With ωB97X-D3(BJ), we obtain for gaseous WCp(CO)⁺ (triplet, cation of: carbonyl(cyclopentadienyl)tungsten) a Hirshfeld charge on the W atom of 0.59 e, a Hirshfeld charge on the cyclopentadienyl ligand of 0.34 e, a Hirshfeld charge on the carbonyl ligand of 0.06 e, a Hirshfeld spin population on the W atom of 1.66, a Hirshfeld spin population on the cyclopentadienyl ligand of 0.18 and a Hirshfeld spin population on the carbonyl ligand of 0.15.

With r2SCAN+rVV10//rev-vdW-DF2, we obtain for the elementary step Al(N(CH₃)₂)3I* → Al(N(CH₃)₂)2I* + N(CH₃)₂* over the Al-terminated (110) surface of Al₃Ti (remark: this method puts whole depositions too far uphill) a reaction energy (each species adsorbed separately) of -1.13 eV.

Calculations on the reaction Ir(MeCp)(chd)* → Ir(chd)* + (MeCp)* on Ir(111) precovered with 3.7 NH per nm² (1.61 nm² cell, chd: 1,3-cyclohexadiene) with harmonic transition-state theory on r2SCAN+rVV10//rev-vdW-DF2 (remark: the same calculation in rev-vdW-DF2 missed its lab check on clean surfaces' barriers; the search may have missed a lower arrangement of the layer; any barrier to entering the layer is left out; DFT didn't follow the whole path; may be too fast, as any rise to the separated fragments isn't counted) yield a log10 of the reaction probability per collision from the gas (300 °C, if the layer doesn't block it) of -2.8.

With r2SCAN-D4//ωB97X-D3(BJ), we obtain for gaseous GeCl2(OH2) (name: aquadichlorogermanium) (remark: not checked against measurements) a vertical ionization energy of 9.71 eV, an adiabatic ionization energy of 8.98 eV, an adiabatic electron affinity (the anion is in loosely held pieces) of 1.40 eV and an anion vertical detachment energy (the anion is in loosely held pieces) of 2.14 eV.

With HSE06 hybrid DFT, we obtain for interstitial Ru in 4H-SiC (P63mc) (remark: a lower state may be missing; this method missed its lab check on levels) an emission width at 300 K (hole capture at charge +1) of 0.45 eV.

Calculations on an In atom (bonded to 6 O; to 7 O without the defect; 3.62 Å from the defect) at an O vacancy (charge +2; the missing O was bonded to 3 In and 1 Zn; nearest metals In at 2.2 Å, In at 2.2 Å, In at 2.4 Å, Zn at 2.9 Å and In at 3.6 Å) in amorphous In-Ga-Zn-O (In:Ga:Zn = 2:1:1) with r2SCAN meta-GGA (remark: such values missed their lab check, which had only other elements; a learned potential made the glass; includes a lasting rearrangement of the glass; the sign means little, as η is near 1) yield a quadrupole coupling C_Q of ¹¹⁵In of 178 MHz and a field-gradient asymmetry η of 0.99.

Calculations on the band of the antisymmetric Si-H stretch of SiH3 bonded to Si (2 modes per cell) at the reacting site after the step SiH4(g) → SiH3* + H* (at two neighbouring top atoms (bare Si and bare Si)) on otherwise H-covered Si(111) (1.2 nm² cell) with r2SCAN+rVV10 (remark: not checked against measurements; this method's intensities are noisy on Si and Ge, and weak ones by twofold or more; the product may have lower forms) yield an infrared intensity (per cell, field normal to the surface) of 0.2 km/mol.

With HSE06 on r2SCAN geometries, we obtain for an O atom (bonded to 2 In, 1 Ga and 1 Zn; 3.52 Å from the defect) at an O vacancy (charge +2; the missing O was bonded to 2 In and 1 Zn; nearest metals Zn at 2.0 Å, In at 2.1 Å, In at 2.3 Å, Zn at 2.7 Å and Zn at 3.1 Å) in amorphous InGaZnO4 (remark: such values missed their lab check; a learned potential made the glass) a quadrupole coupling C_Q of ¹⁷O of -2.84 MHz.

With GGA-PBEsol, we obtain for ZrO₂:Y (Pca2₁, 6.25% cation-site substitution, 1.56% of O sites vacant for charge balance) ((111) layer, -3% biaxial strain, one quasi-random Zr₃₀Y₂O₆₃ structure, lowest polarization-inversion path found with no constraint on the path, 32 formula units) (remark: not checked against measurements; the path passes a structure below both polar states) a switching barrier of 13.7 meV per formula unit.

With RPBE + transition-state theory with r2SCAN vibrations, we obtain for V_ZrV_Al in Al1 Zr1 (Cmcm) (remark: the same calculation in r2SCAN missed its lab check on diffusion in compounds; a lower path may exist) a log10 of the defect's own diffusion coefficient in cm²/s at 300 °C (along b) of -18.7.

With ωB97M-V//ωB97X-D3(BJ), we obtain for e + TaO₂Cl → O + TaOCl+ + 2e (dissociative ionization, gas phase) (remark: not checked against measurements) a thermochemical threshold energy at 0 K of 14.82 eV.

Calculations on the solute Ag on the (111) surface of Ni (Fm-3m) (unreconstructed, with the B step (close-packed, with a triangular microfacet), on the vicinal (332) surface with terraces 11.3 Å wide, one Ag per 7.3 Å of step, with Ag in place of a step-edge Ni atom) with r2SCAN+rVV10 on rescaled PBEsol geometries yield a magnetic moment of Ag of 0.0 μB.

With r2SCAN+rVV10, we obtain for the defect pyrochlore phase of SrTiO₃ (stress-free, space group Fd-3m) (remark: not checked against measurements; the defect-pyrochlore cell's phonons weren't tested) a shortest lattice constant of 10.207 Å, a middle lattice constant of 10.207 Å, a longest lattice constant of 10.207 Å, a volume per formula unit of 66.46 Å³ and a largest displacement from an ideal site of 0.12 Å.

With r2SCAN+rVV10, we obtain for a freestanding ZrO₂ membrane with (111) faces and 2 cation layers, derived from the polar oIII polymorph (Pca2_1) (polar along c, each face carrying 4 H₂O per 46 Å² cell, with 1 H⁺ fewer on the positive face and 1 more on the negative face) (remark: not checked against measurements) a mean bond length in cation layer 1 (counted from the polarization's positive face) of 2.154 Å and a mean bond length in cation layer 2 (counted from the polarization's positive face) of 2.147 Å.

Calculations on B2 ScRu (orientation-averaged, single crystal, diffuse surface scattering (p = 0)) with RPBE + a Boltzmann size-effect model (remark: not checked against measurements; its bulk resistivity comes from a calculation that missed its lab check) yield a square-wire resistivity at 295 K (5 nm wide) of 22.9 μΩ cm, a square-wire resistivity at 295 K (10 nm wide) of 15.6 μΩ cm, a square-wire resistivity at 295 K (20 nm wide) of 11.9 μΩ cm and a square-wire resistivity at 295 K (50 nm wide) of 9.81 μΩ cm.

Calculations on the gas-phase reaction W(NEt2)6 + H2O → W(NEt2)5(OH) + HNEt2 with ωB97M-V//PBE0-D3(BJ) (remark: not checked against measurements; the barrier from the reactants' complex may be much higher) yield an activation enthalpy at 298 K (one step, from separated reactants) of 224.1 kJ/mol, a Gibbs energy of activation at 298 K and 1 bar (one step, from separated reactants) of 277 kJ/mol, a Gibbs energy of activation at 500 K and 1 bar (one step, from separated reactants) of 310 kJ/mol and a Gibbs energy of activation at 700 K and 1 bar (one step, from separated reactants) of 343 kJ/mol.